First-principles data

crystal & symmetry & theory & electronic density of states near the Fermi level (within about 0.4 eV) [states/eV per atom] \\
\hline
CaYIr4 & F-43m & GGA-PBEsol & 0.785 \\